monoclinic CdTaNbO6 (No. 8)
functional: DFT-r2SCAN
hole effective mass (harmonic mean over directions): 1.206 m_e
Hill-averaged shear modulus GH: 51.10 GPa
polycrystalline Young's modulus (Hill): 134.0 GPa
mixing enthalpy with respect to C2/m CdTa2O6 and C2/m CdNb2O6: -0.312 meV per atom
polycrystalline Poisson's ratio ν (Hill average): 0.311
aggregate compressional wave velocity VP: 5.300 km s⁻¹

tetragonal NbW2Mo4 (110) (No. 107), 11.1 Å film
functional: DFT-r2SCAN
WF: 4.54 eV

orthorhombic TiCoP (001) (No. 62), 6.8 Å film
functional: HISS
remark: doubtful: it includes the strain energy of another functional's geometry
surface energy γ: 3.09 J/m2

hexagonal MgSc6Sn (No. 187)
functional: AM05
remark: doubtful: it includes the strain energy of another functional's geometry
formation energy per atom: -0.23 eV atom⁻¹

BeTe (F-43m), Pt substituting for Be, 1 in 16
functional: DFT-HSE06
remark: doubtful: the run may have ended in a false, metastable or unconverged electronic or spin state
calculated maximum gap around the Fermi energy: 1.946 eV
calculated energy of the lowest unoccupied state relative to the highest occupied state: 0.000 eV
experiment: undoped BeTe (F-43m): band gap = 2.8 eV

tetragonal K2BaPtO4 (No. 119)
functional: LAK
N(E) within ~0.4 eV of EF: 0.911 states/eV per atom

orthorhombic Cd3S2Se (010) (No. 43), 18.8 Å film
functional: DFT-HSE06
mean nearest-neighbour (NN) spacing: 2.541 Å
geometric slab thickness excluding atomic radii: 17.26 Å
shortest interatomic distance: 2.462 Å

rhombohedral MgCrO3 (10-11) (No. 148), 8.2 Å film
functional: DFT-HSE06
magnetic moment per atom: 0.40 Bohr magnetons per atom

InGaAl2P4 (I-42m), Zn substituting for Al, 1 in 16
functional: DFT-r2SCAN
unit cell dimension a: 5.579 Å
c-axis lattice parameter: 11.11 Å
avg. dopant–NN distance (4 neighbors): 2.376 Å
volume change per atom: -0.074 %

zinc telluride, Cd atom occupying a Zn lattice site, 12.5% Cd
functional: DFT-HSE06
unit cell dimension a: 6.199 Å
avg. dopant–NN distance (4 neighbors): 2.784 Å
volume change per atom: 2.643 %

Ba2Bi (I4/mmm), (100) surface, 5.2 Å film
functional: DFT-PBEsol
WF: 2.04 eV

tetragonal La3Zn2 (001) (No. 139), 9.5 Å film
functional: vdW-DF3-opt2
WF: 3.07 eV

Cd7BiSe8 (P-4m2), far pair
functional: DFT-HSE06
calculated maximum gap around the Fermi energy: 1.391 eV
calculated energy of the lowest unoccupied state relative to the highest occupied state: 0.000 eV

monoclinic Pb2RuBiO6 (001) (No. 14), 4.2 Å film
functional: r2SCAN+rVV10
remark: not the ground state
ionisation energy: 4.52 eV

tetragonal Sr2MnPt3Si4 (No. 115)
functional: AM05
N(E) within ~0.4 eV of EF: 0.547 states/eV per atom
spin polarization near the Fermi level: -6.74 %
maximum site-projected spin moment: 2.812 Bohr magnetons

cubic Pd3In7 (No. 229), Sb atom occupying a Pd lattice site, 1 in 12
functional: DFT-PBEsol
remark: doubtful
ΔE_sub: 2.50 eV

monoclinic ordered GeS0.4Se0.4Te0.2 (010) (No. 8), 5.9 Å film
functional: DFT-r2SCAN
CBM depth below vacuum: 4.18 eV

Cu2ZnSnS4 (I-42m), Be substituting for Sn, 1 in 4
functional: DFT-r2SCAN
ΔE_sub: -0.50 eV

cubic TiMnCoGa (No. 216), neutral Co-on-Ti antisite, 32-atom cell
functional: DFT-PBEsol
N(E) within ~0.4 eV of EF: 1.053 states/eV per atom
spin polarization near the Fermi level: -47.92 %
M_tot per cell: 6.853 Bohr magnetons
maximum site-projected spin moment: 1.024 Bohr magnetons

CsCl-type osmium monosilicide
functional: r2SCAN+SOC
N(E) within ~0.4 eV of EF: 0.126 states/eV per atom

BaSnS3 (Pnma)
functional: MACE-MPA-0 (machine-learned potential)
formation energy per atom: -1.10 eV atom⁻¹

monoclinic BaLaCuS3 (010) (No. 11), 6.1 Å film
functional: DFT-PBEsol
surface energy γ: 0.80 J/m2

rhombohedral Ca2RuAgO6 (No. 146), neutral Ag vacancy defect, 40-atom cell
functional: DFT-r2SCAN
average outward breathing displacement of the defect's nearest neighbours: 0.066 Å
greatest distance moved by any host atom: 0.188 Å

Tl2ZnF4 (I4/mmm), (001) surface, 6.9 Å film
functional: DFT (LDA)
CBM depth below vacuum: 2.46 eV

BiSb2GaSe6 (Cm), sheet, 3 layers
functional: DFT (LDA)
remark: doubtful
ionisation energy: 5.65 eV

rhombohedral AlBN2 (No. 160), neutral Al vacancy defect, 64-atom cell, from the pure elements
functional: DFT-r2SCAN
formation energy E_f: 7.61 eV

tetragonal ZrMoN (100) (No. 129), 8.0 Å film
functional: DFT (LDA)
N(E) within ~0.2 eV of EF: 0.725 states/eV per atom

tetragonal Au2Cu (No. 139)
functional: v2-sregTM
N(E) within ~0.2 eV of EF: 0.269 states/eV per atom
Fermi velocity averaged over the Fermi surface: 10.61 10⁵ m/s

M'-yttrium tantalate (No. 13), Ir atom occupying a Ta lattice site, 1 in 4
functional: DFT-HSE06
unit cell dimension a: 5.095 Å
unit-cell edge length b: 5.519 Å
c-axis lattice parameter: 5.296 Å
avg. dopant–NN distance (6 neighbors): 1.973 Å
volume change per atom: 0.562 %

monoclinic Tl4ZrTe4 (110) (No. 12), 8.1 Å film
functional: DFT-r2SCAN
calculated Eg (direct): 1.302 eV

Cd2Zn2S3Se (Fmm2), Cu substituting for Zn, 25% Cu
functional: PBEsol+DMFT
highest long-lived on-site d-electron moment in the paramagnetic (PM) phase: 0.009 Bohr magnetons
largest instantaneous d-shell moment m_inst: 0.224 Bohr magnetons

Ta2MoN3 (P-6m2), neutral N vacancy (next to 6 Ta), 24-atom cell, from the pure elements
functional: revTPSS
remark: doubtful: it includes the strain energy of another functional's geometry
formation energy E_f: 4.13 eV